Crystal  Space group  Theory  Result
tetragonal Cd$_{3}$Mn$_{2}$S$_{5}$  I$\bar{4}$m2, no. 119  HSE06  calculated bandgap energy 2.50 eV
tetragonal CoF$_{3}$  I4$_{1}$/a, no. 88  r2SCAN+U  decomposition energy ΔE$_{d}$ (compound minus competing phases) 27 meV per atom
monoclinic V$_{3}$O$_{7}$  Cc, no. 9  r2SCAN+U  magnetic moment 0.10 Bohr magnetons per atom
trigonal YMnI  P$\bar{3}$m1, no. 164  r2SCAN+rVV10  mass density 5.30 g cm⁻³; decomposition energy ΔE$_{d}$ (compound minus competing phases) 18 meV per atom; cohesive energy 3.86 eV per atom; density of states at the Fermi level 0.30 per eV per atom